Computed values

Li2CdGeSe2Te2 (C2) by AM05 -> average volume per atom 27.4 Å3/atom
Cs2SnHgCl6 (R-3), on the lattice of Cs2SnHgBr6 by HSEsol -> calculated energy band gap 1.53 eV
PbCd2S3 (Imm2, orthorhombic) by AM05 (remark: doubtful: it includes the strain energy of another functional's geometry) -> formation energy -0.46 eV per atom
ordered NiGa0.5Al0.5 (P4/mmm, tetragonal) by RPA@r²SCAN -> structural energy difference relative to the Fm-3m form -21.73 meV atom⁻¹